First-principles data

Task: estimate the SG4 result for a Ba2IrO3(0 1 0) slab (space group Immm) (slab thickness = 4.0 Å).
Answer: calculated band gap 0.00 eV

Q: What does PBEsol give for a Pd7Au3(1 0 0) slab (space group C2/m) (slab thickness = 14.0 Å)?
A: The surface energy γ is 1.76 J m-2.

Task: estimate the MACE-MPA-0 (machine-learned potential) result for a neutral Ge vacancy (site 3 of 8) in Sn3Ge4 (space group Cm) (42-atom cell, Ge-rich).
Answer: defect formation enthalpy ΔH_f 0.97 eV

Q: What does r2SCAN give for a (100)-oriented film of HfTiC2 (around 10 Å thick, {110} surface in the parent cubic setting, substitutional Cr on the outermost Ti sites)?
A: The work function Φ is 3.93 eV.

Task: estimate the HSE06 result for the (110) surface of YLuS3 (space group Cmcm) (10.7 Å film).
Answer: average nearest-neighbour interatomic distance 2.600 Å, extent of the slab's atomic coordinates along the surface normal 9.757 Å and shortest interatomic distance d_min 2.545 Å

Task: estimate the r2SCAN+D3(BJ) result for a Cs4RhO4(1 0 0) slab (space group I4/m) (slab thickness = 17.2 Å) (remark: not the ground state).
Answer: EA 1.01 eV

Q: What does PBEsol give for neutral antisite Sb on the P sublattice (site 2 of 2) in In3NPSb (space group Cm) (vs. pure elements, 36 atoms/cell)?
A: The defect formation enthalpy ΔH_f is 0.87 eV.

Q: What does BEEF-vdW give for Hf3Ti2C2N3 (space group Imm2)?
A: The N(E) within ~0.4 eV of E_F is 0.313 states/eV per atom.

Q: What does PBEsol give for a Zr4CuAs(1 0 1) slab (space group P4/mcc) (slab thickness = 4.1 Å)?
A: The surface energy γ is 1.73 J m-2.

Q: What does r2SCAN give for Ti2MoCr3 (space group P4/mmm) (remark: doubtful: a missing or small moment may come from starting with too little spin, or none)?
A: The a-axis lattice constant is 3.005 Å, the lattice constant c is 9.067 Å, the ρ_calc is 7.053 g/cm3, the average nearest-neighbour interatomic distance is 2.590 Å and the avg. distance from Mo to its 8 NNs is 2.578 Å.

Q: What does r2SCAN+SOC give for an InGaAsSb(1 1 0) slab (space group P4mm) (slab thickness = 16.1 Å)?
A: The surface energy γ is 0.20 J m-2.

Q: What does r2SCAN+rVV10 give for Au incorporated on the Pb sublattice in PbZrO3 (space group Imma) (site fraction 1/8) (remark: doubtful: the moment doesn't fit the electron count, so bands are partly filled on this k-mesh)?
A: The total spin moment m_s of the cell is 0.843 μ_B and the maximum atom-resolved spin moment is 0.210 μ_B.

Task: estimate the r2SCAN result for a neutral missing F atom in Cs2MnF2Cl4 (space group I4/mmm) (vs. pure elements, 36 atoms/cell).
Answer: defect formation enthalpy ΔH_f 2.89 eV

Q: What does r2SCAN give for a MgYAu2(10-10) slab (space group P63/mmc) (slab thickness = 8.0 Å)?
A: The work function Φ is 3.81 eV.

Task: estimate the PBEsol result for a neutral missing Sb atom in PdSbF6 (space group Fm-3m) (32-atom supercell).
Answer: N(E) within ~0.4 eV of E_F 0.773 states/eV per atom

Task: estimate the DD-RSH-CAM result for a neutral missing Cs atom in Cs2PbCl2At2 (space group I4/mmm) (35-atom supercell).
Answer: maximum atom-resolved spin moment 0.111 μ_B